Simulation summary

Be₄TeSe₃ (P4̄3m, No. 215); DFT (LDA) (remark: doubtful: it includes the strain energy of another functional's geometry); energy of mixing from BeTe and BeSe in the F-43m structure: 26.02 meV/atom